With r2SCAN with semicore states, we obtain for an O atom (bonded to 3 In and 1 Ga at 1.89 to 2.23 Å) in a-In–Ga–Zn–O with cation ratio In:Ga:Zn = 2:3:1 (defect-free, melt-quenched sample 3) (remark: such values missed their lab check; a learned potential made the glass) a C_Q(¹⁷O) of -2.53 MHz.
With DD-r2SCAN, we obtain for an As dopant on a N site neighboring the N vacancy (AsN–VN) in GaN (total magnetic moment 1 μB for q = 0 and 0 μB for q = -1) (remark: such barriers missed their lab check, and real ones can be far lower) a classical electron capture barrier at charge 0 from the configuration coordinate diagram of 0.00 eV, a Marcus barrier for electron capture in charge state 0 of 0.00 eV and a Marcus barrier for hole capture in charge state -1 of 1.90 eV.
Calculations on the gas-phase dissociation Ti(MeCp)H3 → Ti(MeCp)H2 + H with CCSD(T)//ωB97X-D3(BJ) (remark: not checked against measurements; some of this molecule's thresholds have a large triples correction) yield a ΔE_diss(0 K) of 2.52 eV.
With optB88-vdW on rev-vdW-DF2 geometries, we obtain for an ordered monolayer of the carboxylic acid C7H5F9O2 (R-COOH → RCOO* + ½ H2, R = 1H,1H,2H,2H-perfluorohexyl) on unmodified cobalt (0001) (1-molecule cell, 2.72 molecules/nm²) (remark: not checked against measurements; noisy by about 0.05 eV) a substrate work function before coating of 5.23 eV.